Calculated properties

| Compound | Symmetry | System | Functional | Remark | Result |
|---|---|---|---|---|---|
| CuPt-ordered Ga<sub>2</sub>AsP | - | (11-20) face | band alignment in G0W0 (on r2SCAN's bands) | - | ionization energy (G0W0) 5.87 eV; G0W0 electron affinity 3.77 eV; CBM energy above the H⁺/H₂ redox level at pH 7 (G₀W₀) 0.26 eV; O₂/H₂O redox energy at pH 7 relative to the G0W0 quasiparticle VBM 0.62 eV; limiting overpotential available for splitting neutral water at the most stable facet from one-shot GW 0.26 eV |
| Y6Al2SiS14 | P3 | - | DFT-r2SCAN | - | formation enthalpy -1.9 eV per atom |
| tantalum niobium boride (Ta<sub>2</sub>NbB<sub>2</sub>) | P4/mbm | - | DFT-r2SCAN | - | atomic volume 13 Å3/atom |
| intermetallic SrCa<sub>2</sub>Ag | Cmcm | (010) face | DFT-r2SCAN | on (010), N next to Ca, H to Ag and Ca | r2SCAN activation energy for dissociation of adsorbed NH<sub>3</sub> 0.88 eV; NH<sub>3</sub> dissociation barrier starting from the gas-phase molecule at the r2SCAN level 0.14 eV; TS energy for NH<sub>3</sub> bond scission calculated with the r2SCAN meta-GGA 0.14 eV |
| tungsten boride (W<sub>54</sub>B) | P4/mmm | no spin | DFT-r2SCAN | - | ρ 19.00 g/cm³; cohesive energy per atom 7.90 eV per atom; DOS(E<sub>F</sub>) 0.396 per eV per atom |
| intermetallic CrGa<sub>2</sub> | P4/mmm | - | DFT-r2SCAN | - | atomic volume 17 Å3/atom |
| Na7Al2Sb5 | P21/m | neutral Al vacancy, Al-rich | r2SCAN+rVV10 | - | defect formation energy 1.8 eV |
| LiNiNbO4 | P4322 | - | DFT-HSE06 | - | calculated minimum direct band gap 4.76 eV; ρ 4.80 g/cm³; decomposition energy ΔE<sub>d</sub> (compound minus competing phases) 23 meV atom⁻¹ |